Simulation summary

An interstitial cobalt atom (Co(i)) in alpha-Al2O3 (R-3c) (charge +2, spin 3/2, about Ci symmetry, nucleus: Al with 6 O at 1.81 to 2.08 Å, 2.84 Å from the atom with the most spin, mean of 2 alike) was studied in HSE06 (remark: the isotropic part lacks core polarization), where its smallest-magnitude principal value of the ²⁷Al hyperfine tensor equals -0.03 MHz, its aluminum-27 A-tensor principal value ranked second by magnitude equals -0.15 MHz and its principal ²⁷Al hyperfine coupling of largest magnitude equals 2.41 MHz.
A substitutional zinc impurity at the aluminum site (Zn(Al)) in wurtzite AlN (P6_3mc) (charge 0, spin 1/2, about C3v symmetry, nucleus: Al with 4 N at 1.89 to 1.90 Å, 2.89 Å from the atom with the most spin) was studied in HSE06 (remark: the isotropic part lacks core polarization), where its smallest-magnitude principal value of the ²⁷Al hyperfine tensor equals 6.12 MHz, its aluminum-27 A-tensor principal value ranked second by magnitude equals 6.12 MHz and its principal ²⁷Al hyperfine coupling of largest magnitude equals 7.31 MHz.